Relaxed structures from a DFT study of N on O's site next to N on O's site in LaAlO3 (R-3c)

They can include metastable forms, forms that only their symmetry keeps from distorting, and reference structures, such as a clean host or a free molecule. Many lattices were held, and may come from another functional. Learned potentials proposed many of the starting structures, and made any amorphous part.

A supercell with the defect (16 Al, 16 La, 2 N and 46 O atoms, charge +3, net moment 1 μB), relaxed in r2SCAN:
80
Lattice="0 -6.1994 8.7408 -5.3688 3.0997 8.7408 -5.3688 -3.0997 -8.7408" pbc="T T T"
La -5.324 -3.068 -5.378
Al -8.038 -1.56 -4.377
O -5.359 -4.674 -3.262
O -6.799 -2.426 -3.25
O -4.103 -2.28 -3.318
Al -5.398 -3.124 -2.203
La -2.862 -1.692 -1.189
La -5.293 -6.085 -1.103
O -3.982 -3.846 -1.138
La -7.967 -1.613 -1.129
O -5.401 -1.555 -1.124
O -6.634 -3.923 -1.033
Al -10.323 -0.061 0.065
O -4.096 -5.351 1.042
O -6.824 -0.728 0.999
O -6.778 -5.569 1.085
O -7.99 -3.16 1.14
La -5.418 -3.119 1.113
O -2.592 -3.001 1.058
O -4.063 -0.85 1.126
O -5.228 -7.864 1.16
O -9.544 -0.997 1.283
Al -5.372 -6.219 2.183
Al -8.041 -1.577 2.218
Al -2.812 -1.618 2.283
O -1.196 -2.135 3.079
O -2.654 0.029 3.133
O -5.451 -4.623 3.224
O -6.595 -2.21 3.222
O -6.639 -7.026 3.332
O -3.941 -6.855 3.285
La -2.71 -4.675 3.281
La -8.038 -4.628 3.296
O -8.071 0.03 3.262
La -5.422 -0.006 3.307
O -9.243 -2.426 3.427
O -3.945 -2.41 3.393
Al -2.674 -7.735 4.385
Al -5.406 -3.1 4.364
Al -0.01 -3.097 4.366
O -1.523 -3.773 5.325
La -5.421 -6.187 5.449
O -6.858 -3.808 5.365
O -4.099 0.794 5.372
O -8.015 -6.233 5.488
O -2.616 -6.199 5.532
O -4.218 -3.979 5.482
La -8.03 -1.571 5.451
O -5.357 -1.571 5.497
La -2.709 -1.544 5.495
O -6.783 0.713 5.52
O -9.556 -4.005 5.572
Al -2.845 -4.579 6.456
Al -8.046 -4.653 6.557
Al -5.369 0.004 6.574
O -6.598 -5.322 7.582
N -1.364 -5.311 7.568
O -8.077 -3.076 7.633
La -5.416 -3.094 7.617
O -2.723 -3.097 7.592
O -3.932 -0.712 7.607
O -9.207 -5.492 7.739
O -3.969 -5.452 7.706
O -6.636 -0.813 7.715
O -5.334 1.578 7.698
N -1.443 -5.994 8.531
Al -5.368 -6.193 8.729
Al -2.673 -1.571 8.732
Al -8.038 -1.54 8.745
O -4.11 -2.309 9.776
La -5.333 -0.107 9.834
O -5.373 -4.661 9.892
La -7.964 -4.601 9.876
O -6.799 -2.377 9.892
La -2.894 -4.501 9.953
Al -5.409 -3.073 10.951
O -3.981 -3.778 12.019
O -5.421 -1.522 12.001
O -6.641 -3.906 12.093
La -5.304 -3.133 14.119

A supercell with the defect (16 Al, 16 La, 2 N and 46 O atoms, charge +3, net moment 1 μB), relaxed in HSE06:
80
Lattice="0 -6.1994 8.7408 -5.3688 3.0997 8.7408 -5.3688 -3.0997 -8.7408" pbc="T T T"
La -5.32 -3.07 -5.382
Al -8.039 -1.565 -4.379
O -6.812 -2.464 -3.263
O -4.11 -2.281 -3.332
O -5.344 -4.694 -3.234
Al -5.397 -3.12 -2.207
La -2.864 -1.679 -1.197
O -5.411 -1.528 -1.163
La -5.273 -6.057 -1.106
O -3.973 -3.813 -1.13
La -7.965 -1.614 -1.134
O -6.619 -3.914 -1.012
Al -10.309 -0.07 0.073
O -6.788 -5.635 1.049
O -4.107 -5.357 1.021
O -6.841 -0.742 0.968
La -5.419 -3.115 1.115
O -2.574 -3.016 1.081
O -4.076 -0.89 1.112
O -5.189 -7.904 1.209
O -7.962 -3.2 1.188
O -9.558 -1.059 1.268
Al -5.374 -6.224 2.178
Al -8.041 -1.581 2.218
Al -2.813 -1.619 2.288
O -1.181 -2.097 3.082
O -2.675 0.05 3.1
O -5.485 -4.594 3.173
O -6.578 -2.158 3.238
O -8.094 0.057 3.222
O -6.629 -7.021 3.35
O -3.934 -6.807 3.306
La -2.712 -4.671 3.277
La -8.042 -4.628 3.296
La -5.425 -0.001 3.308
O -3.929 -2.41 3.416
O -9.225 -2.424 3.457
Al -2.677 -7.731 4.386
Al -5.41 -3.104 4.361
Al -0.012 -3.1 4.369
O -6.882 -3.813 5.338
O -1.551 -3.77 5.296
O -4.116 0.784 5.346
La -5.431 -6.198 5.446
O -8.003 -6.262 5.523
O -4.244 -4.041 5.457
La -8.023 -1.57 5.451
O -5.334 -1.604 5.538
La -2.711 -1.545 5.501
O -6.797 0.665 5.503
O -2.585 -6.223 5.575
O -9.581 -4.05 5.573
Al -2.856 -4.578 6.447
Al -8.047 -4.654 6.558
Al -5.367 0.005 6.578
O -2.768 -3.061 7.541
O -6.576 -5.277 7.586
N -1.339 -5.254 7.582
La -5.415 -3.093 7.61
O -8.092 -3.05 7.597
O -3.915 -0.654 7.628
O -3.95 -5.442 7.735
O -6.62 -0.806 7.735
O -5.358 1.612 7.66
O -9.174 -5.491 7.777
N -1.429 -5.954 8.516
Al -5.37 -6.192 8.724
Al -2.673 -1.575 8.73
Al -8.036 -1.534 8.745
O -4.125 -2.323 9.755
La -5.34 -0.121 9.835
O -5.369 -4.689 9.929
La -7.961 -4.602 9.879
O -6.811 -2.408 9.882
La -2.915 -4.501 9.958
Al -5.414 -3.073 10.953
O -3.97 -3.742 12.028
O -5.436 -1.502 11.973
O -6.63 -3.899 12.114
La -5.305 -3.145 14.118

A supercell with the defect (16 Al, 16 La, 2 N and 46 O atoms, charge +3, net moment 1 μB), relaxed in PBEsol:
80
Lattice="0 -6.1994 8.7408 -5.3688 3.0997 8.7408 -5.3688 -3.0997 -8.7408" pbc="T T T"
La -5.315 -3.071 -5.381
Al -8.041 -1.563 -4.378
O -6.812 -2.478 -3.271
O -4.107 -2.283 -3.334
O -5.329 -4.702 -3.218
Al -5.393 -3.117 -2.203
La -2.849 -1.665 -1.188
O -5.419 -1.511 -1.181
La -5.279 -6.066 -1.112
O -3.972 -3.791 -1.113
La -7.964 -1.609 -1.134
O -6.617 -3.907 -1.005
Al -10.325 -0.077 0.069
O -6.786 -5.67 1.022
O -4.109 -5.367 1.017
O -6.841 -0.753 0.962
La -5.414 -3.114 1.112
O -2.556 -3.032 1.097
O -4.07 -0.908 1.094
O -5.172 -7.92 1.235
O -7.939 -3.22 1.215
O -9.557 -1.092 1.245
Al -5.377 -6.223 2.176
Al -8.039 -1.583 2.218
Al -2.806 -1.615 2.284
O -5.509 -4.577 3.145
O -1.175 -2.081 3.096
O -2.691 0.059 3.096
O -8.114 0.074 3.194
O -3.938 -6.78 3.329
La -2.712 -4.665 3.271
La -8.046 -4.629 3.299
O -6.576 -2.129 3.258
La -5.421 0.004 3.313
O -6.628 -7.017 3.353
O -3.925 -2.41 3.419
O -9.221 -2.418 3.461
Al -2.677 -7.734 4.384
Al -5.409 -3.105 4.359
Al -0.013 -3.097 4.364
O -6.881 -3.814 5.335
O -1.55 -3.77 5.289
O -4.12 0.786 5.348
La -5.433 -6.204 5.447
O -4.243 -4.075 5.432
O -7.989 -6.27 5.538
La -8.025 -1.569 5.456
La -2.709 -1.541 5.496
O -6.798 0.633 5.481
O -2.559 -6.239 5.6
O -9.582 -4.067 5.555
O -5.305 -1.62 5.56
Al -2.85 -4.578 6.448
Al -8.049 -4.652 6.556
Al -5.368 0.003 6.578
O -2.793 -3.037 7.515
O -6.582 -5.258 7.604
N -1.341 -5.228 7.582
La -5.414 -3.094 7.609
O -8.111 -3.038 7.576
O -3.913 -0.623 7.649
O -5.4 1.624 7.637
O -3.951 -5.431 7.74
O -6.619 -0.808 7.736
O -9.181 -5.485 7.775
N -1.441 -5.936 8.537
Al -5.37 -6.194 8.726
Al -2.671 -1.574 8.732
Al -8.038 -1.536 8.742
O -4.127 -2.327 9.749
La -5.342 -0.129 9.833
O -5.365 -4.706 9.949
La -7.959 -4.608 9.873
O -6.81 -2.43 9.865
La -2.916 -4.509 9.959
Al -5.414 -3.076 10.954
O -3.969 -3.727 12.037
O -5.449 -1.492 11.956
O -6.632 -3.895 12.12
La -5.315 -3.138 14.131

A supercell with the defect (16 Al, 16 La, 2 N and 46 O atoms, charge +3, net moment 1 μB), relaxed in RPBE:
80
Lattice="0 -6.1994 8.7408 -5.3688 3.0997 8.7408 -5.3688 -3.0997 -8.7408" pbc="T T T"
La -5.324 -3.07 -5.389
Al -8.039 -1.561 -4.378
O -6.81 -2.47 -3.27
O -4.105 -2.294 -3.339
O -5.347 -4.704 -3.223
Al -5.395 -3.12 -2.205
La -2.849 -1.681 -1.19
O -5.41 -1.516 -1.175
La -5.291 -6.082 -1.109
O -3.976 -3.806 -1.119
La -7.969 -1.608 -1.133
O -6.62 -3.904 -1.006
Al -10.333 -0.069 0.063
O -6.784 -5.638 1.042
O -4.103 -5.368 1.02
O -6.842 -0.752 0.962
La -5.413 -3.112 1.11
O -2.565 -3.02 1.086
O -4.074 -0.893 1.102
O -5.199 -7.901 1.216
O -7.961 -3.204 1.2
O -9.564 -1.066 1.253
Al -5.374 -6.216 2.18
Al -8.041 -1.577 2.215
Al -2.804 -1.609 2.279
O -1.179 -2.095 3.091
O -2.661 0.06 3.089
O -5.483 -4.578 3.157
O -6.578 -2.143 3.248
O -8.101 0.073 3.196
O -3.938 -6.791 3.324
La -2.709 -4.662 3.272
La -8.044 -4.628 3.296
La -5.419 0.003 3.307
O -6.63 -7.006 3.355
O -3.925 -2.396 3.418
O -9.226 -2.409 3.457
Al -2.676 -7.737 4.383
Al -5.405 -3.102 4.359
Al -0.009 -3.098 4.365
O -6.871 -3.823 5.335
O -1.528 -3.795 5.308
O -4.112 0.774 5.342
O -4.226 -4.053 5.441
O -8.001 -6.269 5.537
La -5.427 -6.2 5.45
La -8.028 -1.571 5.454
La -2.705 -1.545 5.495
O -6.793 0.646 5.485
O -2.575 -6.241 5.601
O -9.57 -4.053 5.555
O -5.321 -1.617 5.551
Al -2.842 -4.585 6.459
Al -8.047 -4.651 6.554
Al -5.365 0.001 6.571
O -2.752 -3.054 7.535
O -6.589 -5.271 7.601
N -1.351 -5.284 7.614
La -5.412 -3.095 7.611
O -8.096 -3.043 7.582
O -3.915 -0.648 7.635
O -5.376 1.617 7.636
O -3.96 -5.423 7.74
O -6.624 -0.799 7.732
O -9.197 -5.471 7.768
N -1.464 -5.985 8.58
Al -5.371 -6.193 8.727
Al -2.67 -1.57 8.733
Al -8.039 -1.538 8.741
O -4.126 -2.324 9.748
La -5.343 -0.118 9.83
O -5.375 -4.698 9.943
La -7.966 -4.605 9.872
O -6.809 -2.415 9.87
La -2.91 -4.501 9.958
Al -5.414 -3.072 10.954
O -3.971 -3.735 12.035
O -5.435 -1.49 11.958
O -6.635 -3.884 12.122
La -5.315 -3.134 14.135
